First-principles data

LDA run on anatase-type ZrO2 finished: static k value = 14.8 [experimental value: ZrO2 (phase not stated): static permittivity 25 (gate dielectric)]
PBEsol run on orthorhombic TaZr2CN2 (Imm2, no. 44) (remark: without LO-TO splitting) finished: highest optical phonon frequency at Γ = 640 1/cm
rVV10 run on triclinic AuN2Te (P-1, no. 2) (remark: doubtful) finished: direction-averaged hole mass mh (harmonic mean) = 1.746 m_0
MACE-MPA-0 (machine-learned potential) run on CaGeTe2 (Pm) finished: incompressibility = 32 GPa
r2SCAN+D3(BJ) run on monoclinic HfIn2N2 (Pm, no. 6) (remark: doubtful: the cell and its end members may not have kept one structure) finished: mixing energy relative to In3N2 and Hf3N2 in the R-3m structure = -76.85 meV atom⁻¹
r2SCAN+SOC run on orthorhombic In3BP3Sb (Amm2, no. 38) finished: mean atomic volume = 23.7 Å³/atom
PBEsol run on tetragonal BaSc2ZnSe5 (I4/mcm, no. 140) finished: mean atomic volume = 22.5 Å³/atom
r²SCAN run on Ba3CaS4 (Cmmm) finished: static k value = 15.0
r²SCAN run on Cs2InP (Amm2) finished: direction-averaged hole mass mh (harmonic mean) = 1.585 m_0
PBEsol run on orthorhombic V5Ru (Cmmm, no. 65), -0.75% biaxial strain in the (100) plane finished: wavenumber of the lowest-lying optical phonon at the Brillouin zone centre (negative if imaginary) = 215.9 1/cm
HSE06 run on Cu2NiSnO4 (P2/m) finished: theoretical energy band gap = 2.01 eV
PET-MAD-S 1.6 (machine-learned potential) run on trigonal Sc2YAl3N6 (P3m1, no. 156) finished: incompressibility = 207 GPa
PBEsol run on orthorhombic MgIr3 (Imm2, no. 44) (remark: without LO-TO splitting) finished: highest optical phonon frequency at Γ = 346 1/cm
r²SCAN run on CdHgZn3S5 (R3m) (remark: doubtful) finished: orientationally averaged electronic relative permittivity εr,∞ = 6.033, isotropically averaged refractive index n(λ → ∞) = 2.456
vdW-DF-cx run on cubic RbSrMgIn (F-43m, no. 216) (remark: doubtful: it includes the strain energy of another functional's geometry) finished: E_form = -0.04 eV per atom
PBEsol run on Sn2Si4GeC (Cmm2) finished: electronic DOS in a window of about ±0.4 eV centered on the Fermi energy = 0.172 states/eV per atom, isotropic shear modulus μ (Hill approximation) = 43.78 GPa, isotropic Young's modulus in the Voigt–Reuss–Hill (VRH) scheme = 111.9 GPa, highest Γ-point phonon frequency of the simulation cell = 563.9 1/cm, mixing energy relative to Sn2Si5C and Sn2Ge5C in the Cmm2 structure = -10.02 meV atom⁻¹, VRH Poisson's ratio = 0.278